Simulation summary

| Compound | Symmetry | Case | Theory | Remark | Result |
|---|---|---|---|---|---|
| aqueous cleavage of the Hf-O bond of Hf(OH)3-OTi(OH)3 (a cluster model of doped or mixed HfO2) by H3PO4 | - | 1 M etchant, 3 extra explicit solvent waters, competing path to the lowest found, bond from metal to incoming group forms first | ωB97M-V/C-PCM//B3LYP-D4 | this method missed its lab check; rough, as a constrained structure stands in for a saddle; the metal has fewer neighbors than in many solids, so may react far more easily than its film; the metal may hold too few waters; ωB97M-V's barriers on metals are below measured ones; forms with a further bridge, which can be much lower, were left out | ΔG‡ at 25 °C (maximum rise in G from the reactants or any prior minimum) 122.3 kJ/mol |
| HfZrO4 | #7 | N_O-V_O, atomically ordered alloy, global-minimum geometry for each charge state q | HSE06 | the supercell may bias an open shell's anisotropy; a charge isn't stable at this strain; not checked against measurements | change in defect formation energy at +2% biaxial strain in the (001) plane for charge state 0 71 meV |
| atomic H adsorbed on Si-terminated hexagonal MoSi2(10-11) | - | - | rev-vdW-DF2 | this method missed its lab check | energy of formation from H2(g) -0.44 eV |
| reaction AcOH(g) + e⁻ → OAc(g) + H⁻(g) | - | parent molecule: acetic acid | CCSD(T)//ωB97X-D3(BJ) | not checked against measurements | thermodynamic energy threshold E_thr at 0 K 3.94 eV |
| bare TiN(100) | - | reaction MoCl5 → MoCl4* + Cl* at a full inhibitor layer of thiophene (bound by thiophene → C4H3S* + ½ H2; 3.9 per nm²), less one molecule per cell,, 1.78 nm² cell | optB88-vdW//r2SCAN+rVV10 | not checked against measurements; its electronic state is in doubt | apparent activation energy relative to the separated reactants -3.20 eV; change in transition-state energy on inhibition, inhibited minus uninhibited, most favourable site on each surface 1.87 eV; energy of the adsorbed products relative to the separated reactants -3.80 eV |
| gas-phase reaction Al(CH3)3 + Si(OH)3(Si(OH)3) → Al(Si(OH)3)(CH3)2 + Si(OH)3(CH3) | - | second reactant: a molecular model of an oxygen vacancy, which is an Si-Si bond; surface modeled: silica | transition-state theory with Eckart tunneling on PBE0-D3(BJ)//ωB97X-D3(BJ) | not checked against measurements; the pair has a much lower bound form, so the molecule may stay on the site instead; another of the model's groups binds in the highest saddle, which may lie too low | log₁₀[k_∞(100 °C)/(cm³ molec⁻¹ s⁻¹)] -23.7; log₁₀[k_∞(200 °C)/(cm³ molec⁻¹ s⁻¹)] -22.1; log₁₀[k_∞(300 °C)/(cm³ molec⁻¹ s⁻¹)] -21.1; log₁₀[k_∞(400 °C)/(cm³ molec⁻¹ s⁻¹)] -20.3 |
| hydroxyl-terminated α-Al2O3(0001) (bridging OH, 15.3 nm⁻²) | - | ordered monolayer of the aminosilane C15H35NSi (O-H* + R-SiMe2(NMe2) → O-SiMe2R* + HNMe2, R = undecyl), packing density 2.04 molecules/nm², 2 per supercell | BEEF-vdW on rev-vdW-DF2 geometries | not checked against measurements | reaction energy per molecule relative to the uncoated surface and gas-phase molecules (negative = favorable) -0.65 eV |
| the reaction CH2CH* → C2H2* + H* on Al/Co-terminated CoAl(110) | - | - | harmonic transition-state theory on r2SCAN+rVV10//rev-vdW-DF2 | the same calculation in rev-vdW-DF2 missed its lab check on barriers; the slab's lower magnetic state isn't used | log10 of the forward rate constant in s⁻¹ at 200 °C 9.0; log10 of the forward rate constant in s⁻¹ at 300 °C 9.7; log10 of the forward rate constant in s⁻¹ at 400 °C 10.2; log10 of the backward rate constant in site⁻¹ s⁻¹ at 300 °C and unit coverages 0.0 |
| Y-doped layered hexagonal GaN (8.33% of cation sites, layers held flat) | - | lattice-matched in plane to wurtzite (0001), biaxially strained by +3%, one SQS supercell (Ga44Y4N48) | PBEsol | not checked against measurements | a 3.333 angstrom; lattice constant c 4.798 angstrom |
| a-InZnO (In:Zn = 1:2) | - | O atom (bonded to 3 In and 1 Zn; 2.74 Å from the defect) at an O vacancy (charge +2; the missing O was bonded to 3 In and 2 Zn; nearest metals Zn at 2.2 Å, In at 2.4 Å, In at 2.4 Å, Zn at 2.4 Å and In at 2.6 Å) | LAK on r2SCAN geometries | such values missed their lab check; a learned potential made the glass | oxygen-17 quadrupolar coupling C_Q 1.40 MHz |
| Rh | #225 | substitutional Ir on the Rh site at the 1/2⟨110⟩ edge dislocation, b = 1/2⟨110⟩, ξ ∥ ⟨112⟩, (111) glide plane, defect repeated periodically every 9.3 Å along the line | PBEsol | - | Ir nearest-neighbour distance in bulk 2.67 angstrom; net charge on the iridium atom from Löwdin population analysis, in the bulk 0.24 e |
| (2×1)-reconstructed Si(100) surface with each dimer atom capped by a single H | - | etch step H2O2(g) → H2O (near the surface, with no covalent bond to it) + O (on the site's own Si and its neighbour Si), with the surface's Si-Si parted (the first reaction of H2O2 near the Si-O back bond of (*O)(*Si)(*SiH)SiH; O inserted in one of its back bonds), cell area 1.18 nm² | r2SCAN+rVV10 | - | TS bond distance of the O–O bond cleaved in the reaction 1.71 angstrom; lower bound on the magnitude of the TS imaginary frequency 350 cm^-1 |
| an interstitial O2 molecule in amorphous In-Ga-Zn oxide (In:Ga:Zn = 2:1:1) | - | mean over sites beside voids | HSE06 (relaxed in HSE06) | a learned potential made the glass; not checked against measurements, and a related check on crystals missed | transition level (0/2−) below E_c 0.55 eV; acceptor level (0/1−) below E_c 0.62 eV; double acceptor level (1−/2−) below E_c 0.49 eV |
| zinc-blende InAs | - | point defect F_i, q = -1 | PBEsol (partly with r2SCAN force constants) + T-matrix | not checked against measurements; the defect's scattering is probably a little low; a weak resonance can come from the cell's size; the host's gap nearly or wholly closes in this functional | phonon frequency at the scattering resonance 2.4 THz |
| intermediate minimum on the reaction profile for Si–O scission by OH⁻ in the water-solvated SiO2 model cluster Si(OH)2F-OSiH3 | - | no further explicit waters, etchant at 1 mol/L, associative path; at this point: adduct | ωB97M-V/SMD//B3LYP-D4 | - | WBI(Si–O_leaving) 0.54; net atomic charge of the silicon centre from intrinsic atomic orbitals 1.90 e; intrinsic atomic orbital (IAO) charge of the departing oxygen -1.06 e |
| fourth intermediate in the aqueous cleavage of the Si-O bond of SiF3-OSiH3 (a cluster model of SiO2) by NH2O⁻ | - | 3 further explicit waters, etchant at 1 mol/L, associative path; at this point: adduct | ωB97M-V/SMD//B3LYP-D4 | - | WBI(Si–O_leaving) 0.53; net atomic charge of the silicon centre from intrinsic atomic orbitals 1.91 e; intrinsic atomic orbital (IAO) charge of the departing oxygen -1.03 e |